Simulation summary

When NbV27S48 (C2/m) is calculated with r²SCAN, the mass density is 3.67 g/cm^3, the atomisation energy per atom is 4.75 eV per atom and the DOS at the Fermi level is 0.203 per eV per atom.
When HfO9V3 (Cc) is calculated with r2SCAN+U, the incompressibility is 37 GPa.
We ran HSE06 on HfO3Sn (P2_1/c) and found that its computed band gap is 3.0 eV.
We ran r²SCAN on AlBaFO4Si (P2_1/c) and found that its mass density is 3.81 g/cm^3, its decomposition energy ΔE_d (compound minus competing phases) is 78 meV/atom and its atomisation energy per atom is 6.19 eV per atom.